Task: estimate the r²SCAN result for Li2MgCoN2 (R3m) (remark: not the ground state).
Answer: maximum atom-resolved spin moment 2.455 Bohr magnetons